DFT results

GGA-PBE predicts that ZrSiO4 in Cmmm (on the lattice of TiSiO4) has a softest optical mode frequency at q = 0 (negative if unstable) of -91.63 cm-1. GGA-PBEsol gives SrHfNi₄Si₄ in C2/m, No. 12 (ε_biax = +3% in the (010) plane) a lattice parameter along the a axis of 10.56 angstrom, a b-axis length of 3.788 angstrom, a unit cell dimension c of 8.053 angstrom, a ρ of 6.821 g/cm³, a nearest-neighbor distance averaged over all atoms of 2.404 angstrom and a min. Hf–1NN distance of 2.937 angstrom. PBE+U predicts that Ba2Ca2GdGe9 in R3m has a ΔH_f of -0.36 eV per atom. rev-vdW-DF2 predicts that Ti₂CS₂ in I4/mmm, No. 139 has a density of states within about 0.2 eV of the Fermi energy of 0.317 states/eV per atom.